| formula | space group | theory | remark | net magnetic moment μ [Bohr magnetons per atom] |
|---|---|---|---|---|
| monoclinic MoSbO5 | P2_1/c | r²SCAN+rVV10 | the magnetic order is undecided | 0.13 |
| triclinic zirconium molybdenum oxide ZrMo2O5 | P1 | r²SCAN | the magnetic order is undecided | 0.03 |
| orthorhombic CaBe(CO3)2 | C222_1 | r²SCAN | - | 0.00 |
| orthorhombic lanthanum nickel silicide La2NiSi | Amm2 | r²SCAN | - | 0.00 |